r²SCAN0 run on hafnium ruthenium oxide Hf7RuO16 [R-3m] finished: density = 10.48 g/cm³
r²SCAN+rVV10 run on Nb-Pd compound Nb2Pd [Fmmm] finished: density = 9.71 g/cm³, energy above competing phases = -10 meV/atom, cohesive energy = 6.21 eV/atom, states at Fermi level = 0.65 per eV per atom